Calculated properties

## low-density a-InGaZnO₄ (ρ = 4.75 g/cm³), H atom (no metal; nearest O at 2.59 and 3.43 Å; H at 0.747 Å) at an O vacancy holding two H (charge +1; as H2; the missing O was bonded to 1 Ga and 2 Zn; nearest metals Ga at 1.8 Å, Zn at 2.6 Å, Zn at 2.8 Å, In at 3.1 Å and Ga at 3.7 Å)
r2SCAN meta-GGA results
remark: a learned potential made the glass; the structure isn't a minimum in HSE06; this form is never the stable one in HSE06
s-orbital spin population in the atom's PAW sphere: 0.001 electrons